Calculated properties

B3PW91 predicts that Sn3PbS2Se2 (No. 12) (remark: doubtful: it includes the strain energy of another functional's geometry) has an E_mix (ref. Pb2SSe and Sn2SSe, both C2/m) of 8.079 meV per atom.